Computed values

chlorinated m-HfO2(-111) with 2.3 terminal Cl per nm² plus 6.9 bridging Cl per nm², surface Hf atom (bonded to 4 O and 3 Cl, and to O of the adsorbate; 1.9 Å below the adsorbate-free surface's top heavy atom) beside intact adsorbed HCOOH, adsorbed at a surface density of 0.76 × 10¹⁴ per cm²
functional: r²SCAN ΔSCF on r²SCAN+rVV10 geometries
remark: its lab check passed, but had no case like this; less sure for a transition metal in a compound
core-level Hf 4f7/2 binding-energy shift (relative to the substrate's own line): 0.39 eV
initial-state part of the Hf 4f7/2 shift (relative to the substrate's own line): 0.41 eV
final-state (screening) part of the Hf 4f7/2 shift (relative to the substrate's own line): -0.02 eV